First-principles data

[r2SCAN+rVV10] a single In adatom at a close-packed step of Mo(110) (remark: this method missed its lab check on barriers; the slab's magnetism may be an artefact): hopping barrier on the upper terrace = 0.279 eV, hopping barrier along the step's foot = 0.304 eV, barrier for descending the step by a hop, from its upper edge = 0.621 eV, Ehrlich-Schwoebel barrier by a hop (descent saddle less terrace saddle) = 0.464 eV, barrier for descending the step by exchange, from its upper edge = 1.162 eV, Ehrlich-Schwoebel barrier by exchange (descent saddle less terrace saddle) = 1.005 eV
[rev-vdW-DF2] the reaction cyclo[C(CH3)(SiH2)CHCHCHCH]* → cyclo[C(CH3)(SiH)CHCHCHCH]* + H* on Sc/Si-terminated ScSi(010) (axes c < a < b) (remark: not checked against measurements): reaction energy (each species adsorbed separately) = -0.10 eV
[r2SCAN+rVV10] short-circuited TiN(111)/ZrO2(001)/TiN(111) capacitor with a polar Pca2_1 film and Ti-terminated electrodes, 8 cation planes thick, rock-salt TiN strained to fit the film, abrupt single-domain model, polarization counted from cubic fluorite, with 1/2 O removed and 1/2 N added for each outermost cation at its top interface, polarized toward the top interface (remark: not checked against measurements; a band edge is near the Fermi level in r2SCAN+rVV10, so carriers may spill into the film): out-of-plane electric field in the film (negative if it opposes the polarization) = -3.7 MV/cm
[r2SCAN+rVV10] (Mg, W) co-doped layered hexagonal GaN with 12.5% Mg and 4.17% W on the cation sites, layers held flat, stress-free, one quasi-random Ga40Mg6W2N48 cell: effective coordination number of N = 3.7, mean bond length of N = 1.963 Å
[r2SCAN+rVV10 + harmonic transition-state theory on rescaled rev-vdW-DF2 geometries and vibrations] in-diffusion of Si at N-terminated ε-TaN(10-11), 1.2 Si atoms/nm², from its most stable site on the surface to that 2.15 to 4.3 Å deep (remark: not checked against measurements; the saddle leads to a state with a displaced host atom): log10 of the rate constant in s⁻¹ (200 °C) = -82.9, log10 of the rate constant in s⁻¹ (300 °C) = -66.3, log10 of the rate constant in s⁻¹ (400 °C) = -54.7
[r2SCAN molecular dynamics] bare β-Mo2N(001), recoil ejection of Mo from the surface, kick along the outward normal to the Mo atom, which has 2 Mo-N bonds to the surface and lies 0.43 Å below the highest atom, 1.44 nm² cell at 0 K, one trajectory after a recoil of 7.835 eV: greatest force pulling the Mo back = 3.22 eV/Å, rise of the Mo at the greatest force = 1.44 Å, angle of its flight from the normal (as the Mo comes clear) = 0 degrees, kinetic energy of its lateral motion (as the Mo comes clear) = 0.00 eV, kinetic energy of the slab (as the Mo comes clear) = 0.45 eV, largest displacement in the slab (as the Mo comes clear) = 0.24 Å
[HSE06 on r2SCAN geometries] a-In-Zn-O (cation ratio In:Zn = 2:1), O atom (bonded to 2 In and 3 Zn; 3.08 Å from the defect) at an O vacancy with one H 4.4 Å away (charge -1; as H on metal; the missing O was bonded to 2 In and 2 Zn; the metals nearest to the vacant site are In at 1.8 Å, In at 2.0 Å, Zn at 2.2 Å, Zn at 3.2 Å and In at 3.5 Å) (remark: such values missed their lab check; a learned potential made the glass; the structure isn't a minimum in HSE06; it may ionize in a larger cell; metals trap two of the electrons, and in HSE06 such forms are almost never as stable as charge +1; the sign means little, as η is near 1): quadrupole coupling C_Q of ¹⁷O = -1.97 MHz
[DD-PBE0 on HSE06 geometries] 4H-silicon carbide, complex formed by Sc substituting for Si and interstitial C, 4H polytype, charge 0, spin 1/2, on the quasi-cubic site of Si, about Cs symmetry, nucleus: Si with 4 C at 1.83 to 1.95 Å, 4.6 Å from the atom with the most spin (remark: the isotropic part lacks core polarization): isotropic ²⁹Si hyperfine coupling a = -15.3 MHz, axial ²⁹Si hyperfine coupling b (A∥ = a + 2b) = -1.84 MHz
[GGA-PBEsol] cubic cobalt aluminide [Pm-3m, no. 221], in compression along [111], other stresses relaxed (remark: past the first instability in r2SCAN): true compressive stress (at 18% compressive strain) = 147.8 GPa, true compressive stress (at 20% compressive strain) = 179.2 GPa, true compressive stress (at 22% compressive strain) = 214.3 GPa, true compressive stress (at 24% compressive strain) = 253.2 GPa, true compressive stress (at 26% compressive strain) = 297.4 GPa, true compressive stress (at 28% compressive strain) = 348.7 GPa
[r²SCAN] amorphous Ga2O3, Ga atom (bonded to 4 O; to 5 O without the defect; 1.84 Å from the defect) at an O vacancy (charge 0; the missing O was bonded to 3 Ga; nearest metals Ga at 1.6 Å, Ga at 1.8 Å, Ga at 2.1 Å, Ga at 3.1 Å and Ga at 3.3 Å) (remark: not checked against measurements; a learned potential made the glass; with the core hole its sign may differ): initial-state Ga 1s binding-energy shift (relative to its element's mean in the defect-free film) = 0.19 eV, initial-state Ga 1s binding-energy shift (relative to the same atom without the defect) = 0.30 eV
[HSE] an O vacancy with 2 N in place of 2 O beside it near the interface of amorphous Al2O3 on amorphous InGaZnO4, 1.2 Å into the amorphous Al2O3 from interface 1 (remark: one site in one model; this method missed its lab check): isotropic N-14 hyperfine coupling of the atom with the most spin (charge state +5) = 21.4 MHz
[r2SCAN on HSE06 geometries] hexagonal gallium nitride, Cd substituting for Ga, charge 0, spin 1/2, about Cs symmetry, nucleus: Ga with 4 N at 1.92 to 1.96 Å, 5.17 Å from the atom with the most spin, mean of 2 alike (remark: the isotropic part lacks core polarization; in a test radical the isotropic part was over 25% off the all-electron value): isotropic ⁶⁹Ga hyperfine coupling a = -20.4 MHz, axial ⁶⁹Ga hyperfine coupling b (A∥ = a + 2b) = 2.50 MHz
[ωB97M-V//ωB97X-D3(BJ)] the gas-phase ligand exchange MoH2Cl2 + SiH4 → MoH3Cl + SiH3Cl (remark: not checked against measurements): reaction enthalpy at 298 K = 62.2 kJ/mol, Gibbs energy of reaction at 100 °C and 1 bar = 59.8 kJ/mol, Gibbs energy of reaction at 200 °C and 1 bar = 59.0 kJ/mol, Gibbs energy of reaction at 300 °C and 1 bar = 58.1 kJ/mol, Gibbs energy of reaction at 400 °C and 1 bar = 57.1 kJ/mol
[HSE] wurtzite aluminum nitride [P6_3mc, no. 186], complex formed by Hf substituting for Al and a H interstitial defect, charge -1, spin 1/2, about C1 symmetry, nucleus: H with 2 Al at 1.80 to 1.81 Å and 1 Hf at 1.86 Å, part of the defect, 1.86 Å from the atom with the most spin: principal ¹H hyperfine value (smallest in size) = 2.63 MHz, principal ¹H hyperfine value (middle in size) = -4.98 MHz, principal ¹H hyperfine value (largest in size) = -6.49 MHz
[PBEsol ΔSCF on r2SCAN+rVV10 geometries] W(110) (clean surface), C atom (in C8H21N2Si; bonded to 3 H and C; one of 3 alike) of reacted SiH2(NEt2)2 (split into C8H21N2Si (on W) and H (on W)), coverage 0.67 per nm² (remark: not checked against measurements; other products may be lower; the hole is probably overscreened in this small cell; a charge-transfer final state, so the main line may lie higher): core-level C 1s binding-energy shift (relative to C bonded to 3 H and C in gaseous SiH2(NEt2)2, after adding the adsorbate-free surface's work function) = 0.24 eV
[ωB97X-D3(BJ)] gas-phase protolysis Rh(EtCp)(chd) + HI → Rh(chd)I + EtCpH, EtCpH: 1-ethylcyclopentadiene, chd: 1,3-cyclohexadiene: Rh-I distance (new bond in the first product) = 2.54 Å, Rh-I Mayer bond order (new bond in the first product) = 0.95, Hirshfeld charge on the Rh in the first product = 0.26 e, H-C distance (new bond in the second product) = 1.11 Å, H-C Mayer bond order (new bond in the second product) = 0.92
[LAK on r2SCAN geometries] amorphous In-Ga-Zn-O (In:Ga:Zn = 1:2:1), O atom (bonded to 1 In, 1 Ga and 1 Zn; 2.40 Å from the defect) at interstitial H (charge +1; as a hydroxyl; nearest metals In at 2.6 Å, Zn at 2.7 Å, In at 2.8 Å, Zn at 2.9 Å and In at 3.0 Å) (remark: such values missed their lab check; a learned potential made the glass; the sign means little, as η is near 1): quadrupole coupling C_Q of ¹⁷O = -3.37 MHz
[HISS] a regular Si-Si bond with added Cl near the interface of nitrided SiO2 on Si(001), 1.2 Å into the Si from interface 1 (remark: one site in one model; shallow levels aren't counted): stable charge with the Fermi level at the VBM of Si = 1 e, stable charge with the Fermi level at the CBM of Si = -1 e
[ωB97M-V/C-PCM//B3LYP-D4] aqueous oxidation of the Ge-Ge bond of Ge(OH)2-Ge on an edge of a ten-atom cage cut from germanium and capped with H, as on a (100) face (a cluster model of germanium) by HO2⁻, 3 further explicit waters, etchant at 1 mol/L, multistep oxidation (remark: this method missed its lab check; ωB97M-V's barriers for Ge and SiGe are far above those from measured etch rates): Gibbs energy barrier at 25 °C (largest rise from the reactants or any minimum reached first) = 62.5 kJ/mol, log10 of the Eyring rate per bond in s⁻¹ (25 °C, 1 mol/L of etchant) = 1.9
[ωB97X-D3(BJ)] protonolysis reaction YCl3 + (CH3)3CNH2 → Y((CH3)3CNH)Cl2 + HCl in the gas phase: Y-N distance (new bond in the first product) = 2.11 Å, Y-N Mayer bond order (new bond in the first product) = 0.91, Hirshfeld charge on the Y in the first product = 0.75 e, H-Cl distance (new bond in the second product) = 1.28 Å, H-Cl Mayer bond order (new bond in the second product) = 0.99
[PBE0-D3(BJ)//ωB97X-D3(BJ)] gas-phase ion-pair formation e⁻ + Zr(GeH3)(NMe2)3 → Zr(NMe2)3⁺ + GeH3⁻ + e⁻ (remark: not checked against measurements): thermochemical threshold energy at 0 K = 6.45 eV
[r2SCAN on HSE06 geometries] ZrSiO4 [I41/amd], vacancy of O next to a vacancy of O, charge -1, spin 1/2, about C2 symmetry, nucleus: O with 1 Si at 1.61 Å and 2 Zr at 2.21 to 2.24 Å, 2.24 Å from the atom with the most spin, mean of 2 alike (remark: this charge is never the stable one): net spin on the atom (in its Voronoi cell) = 0.030 electrons
[HSE06 on r2SCAN+rVV10 geometries] wz-AlN with a cation-site Y concentration of 33.3%, (0001) film at -3% biaxial strain, one quasi-random Al32Y16N48 cell, lowest unconstrained path found for polarization reversal in 48 formula units (remark: not checked against measurements; the path passes a structure below both polar states): switching barrier = 11.1 meV per formula unit
[HSE06 ΔSCF on r2SCAN+rVV10 geometries] Si(100)-(2×1), with one OH and one H on each dimer, and every OH on the same side of the row, C atom (in a molecule with no bond to the surface; bonded to H, C and N; C-C 1.37 Å, C-N 1.37 Å) of intact adsorbed imidazole, coverage 0.85 per nm² (remark: the surface is metastable, as it has a lower form): core-level C 1s binding energy (from the vacuum level of the adsorbate-free surface, calibrated to one measured line) = 291.05 eV